Simulation summary

At the PBEsol level, a neutral Sc-on-Ta antisite in Sc3TaCo4 (P4/mmm) (32-atom cell) shows a density of states N(E) averaged over approximately EF ± 0.4 eV of 0.660 states/eV per atom, a spin polarization P close to the Fermi level of 13.48 %, a total magnetic moment per cell of 5.865 μ_B and a max. atomic spin moment ms of 0.546 μ_B.

At the r2SCAN level, a 2D sheet of Ti₂ZrMoTe₈ shows a density of states N(E) averaged over approximately EF ± 0.4 eV of 0.336 states/eV per atom, a spin polarization P close to the Fermi level of 17.22 % and a max. atomic spin moment ms of 1.937 μ_B.

At the r2SCAN level, FeCo₃Ni₃ (P6₃/m) shows a density of states N(E) averaged over approximately EF ± 0.4 eV of 0.659 states/eV per atom, a spin polarization P close to the Fermi level of -58.51 % and a max. atomic spin moment ms of 3.000 μ_B.

According to AM05, P substituting for N (4-fold site) in Nb4N5 (I4/m) (20% P) has a density of states N(E) averaged over approximately EF ± 0.4 eV of 0.441 states/eV per atom.

According to HSEsol, the point defect B_C in La₆In₂CO (Fm3̄m) (1 in every 4 substituted) has a density of states N(E) averaged over approximately EF ± 0.4 eV of 0.413 states/eV per atom.

At the r2SCAN+SOC level, the point defect Ga_Zn in Sr₄Zn₂AlSi₅ (P6̄m2) (1 in every 6 substituted) (remark: doubtful: the cells may differ in a second way, such as a distortion that only some of them made, so their differences needn't come from the stated change) shows a density of states N(E) averaged over approximately EF ± 0.4 eV of 0.342 states/eV per atom.

At the HSE12s level, the point defect Sb_Ge in A15 Mo₃Ge (1 in every 8 substituted) shows a density of states N(E) averaged over approximately EF ± 0.4 eV of 0.410 states/eV per atom.

According to vdW-DF3-opt2, ZrTaPtGe2 (Cm) has a density of states N(E) averaged over approximately EF ± 0.4 eV of 0.484 states/eV per atom.

At the r2SCAN level, a neutral Mg vacancy in SrMg2YAu4 (R-3m) (32-atom cell) shows a density of states N(E) averaged over approximately EF ± 0.4 eV of 0.489 states/eV per atom.

At the r2SCAN+SOC level, the point defect Va_Pd⁰ (next to 4 Mg, 6 Pd and 4 Sc) in Mg₂ScPd₃ (P4/mmm) (24-atom host supercell) shows a density of states N(E) averaged over approximately EF ± 0.4 eV of 0.452 states/eV per atom.

At the HISS level, the point defect Co_Ir in Ti₂IrAl₃ (P6₃/mmc) (1 in every 6 substituted) shows a density of states N(E) averaged over approximately EF ± 0.4 eV of 0.306 states/eV per atom, a spin polarization P close to the Fermi level of 10.03 %, a total magnetic moment per cell of 16.5 μ_B and a max. atomic spin moment ms of 1.718 μ_B.

According to r2SCAN, the point defect Va_Rh⁰ in LaRhAsO (P4/nmm) (32-atom host supercell) has a density of states N(E) averaged over approximately EF ± 0.4 eV of 0.379 states/eV per atom.

According to HSE06, the point defect Va_Y⁰ (site 2 of 2) in Y₃RhPd₂In₂Sn (Cm) (27-atom host supercell) has a density of states N(E) averaged over approximately EF ± 0.4 eV of 0.524 states/eV per atom.

According to PBEsol, the point defect Va_Pd⁰ (site 3 of 3) in Ba₂LaPd₄Sn₃ (P4̄m2) (30-atom host supercell) has a density of states N(E) averaged over approximately EF ± 0.4 eV of 0.656 states/eV per atom.

According to HSE06, the point defect Bi_Ca in CaCuSb (P6₃/mmc) (1 in every 8 substituted) has a density of states N(E) averaged over approximately EF ± 0.4 eV of 0.191 states/eV per atom.

At the HSE06 level, vanadium substituting for Nb (next to 2 Mo, 4 Nb and 8 Ti) in Ti₅Nb₅Mo₂ (C2/m) (6.67% V-doped) shows a density of states N(E) averaged over approximately EF ± 0.4 eV of 0.971 states/eV per atom.

At the LDA level, Mo₆CoRh (Pm3̄) shows a density of states N(E) averaged over approximately EF ± 0.4 eV of 1.239 states/eV per atom, a spin polarization P close to the Fermi level of -5.37 % and a max. atomic spin moment ms of 0.756 μ_B.

At the r2SCAN+SOC level, hP12-WB2 (P63/mmc) shows a density of states N(E) averaged over approximately EF ± 0.4 eV of 0.262 states/eV per atom.

According to r2SCAN, ZrTa₃W₈ (P3m1) has a density of states N(E) averaged over approximately EF ± 0.4 eV of 0.639 states/eV per atom and an alloy formation enthalpy from the P63/mmc parent compounds TaW₂ and ZrW₂ of -2.325 meV atom⁻¹.

According to r2SCAN+SOC, the point defect Sb_Bi in Pd₂AuBi (Fm3̄m) (1 in every 8 substituted) has a density of states N(E) averaged over approximately EF ± 0.4 eV of 0.375 states/eV per atom.

According to HSE12s, the point defect Ag_Ni in SrNi₂Ge (P6₃/mmc) (1 in every 16 substituted) has a density of states N(E) averaged over approximately EF ± 0.4 eV of 0.423 states/eV per atom.

At the r2SCAN level, the point defect Ga_Zn (8-fold site) in Ca₄Zn₃Sn (R3̄m) (1 in every 12 substituted) shows a density of states N(E) averaged over approximately EF ± 0.4 eV of 0.522 states/eV per atom.

At the r2SCAN+rVV10 level, the point defect Te_P in TiNi₄P₂ (P4₂/mnm) (1 in every 8 substituted) shows a density of states N(E) averaged over approximately EF ± 0.4 eV of 0.726 states/eV per atom.

According to HISS, RuRhAl₁₂ (Amm2) has a density of states N(E) averaged over approximately EF ± 0.4 eV of 0.240 states/eV per atom.